First-principles data

[r2SCAN molecular dynamics] germanium (100) (clean p(2×2) asymmetric-dimer starting surface, HBr uptake 4.7 nm⁻²), recoil ejection of Br from the surface, kick along the outward normal to the Br atom, which has 1 Br-Ge bond to the surface and is outermost, 1.28 nm² cell at 0 K, one trajectory after a recoil of 3.991 eV: rise of the Br (at 18.39 fs) = 0.55 Å, rise of the Br (at 38.19 fs) = 1.05 Å, rise of the Br (at 60.19 fs) = 1.51 Å, rise of the Br (at 90.99 fs) = 2.00 Å, rise of the Br (at 132.79 fs) = 2.52 Å
[r2SCAN molecular dynamics] reconstructed a-InGaZnO4 surface with OH, where Br has displaced OH at 1.7 per square nanometre, recoil ejection of Br from the surface, kick along the outward normal to the Br atom, which has 1 Br-Ga bond to the surface and lies 0.85 Å below the highest atom, 1.16 nm² cell at 0 K, one trajectory after a recoil of 5.108 eV (remark: a learned potential made the glass): rise of the Br (at 14.8 fs) = 0.51 Å, rise of the Br (at 31.3 fs) = 1.02 Å, rise of the Br (at 49.3 fs) = 1.50 Å, rise of the Br (at 71.8 fs) = 2.01 Å, rise of the Br (at 98.8 fs) = 2.51 Å, rise of the Br (at 131.8 fs) = 3.02 Å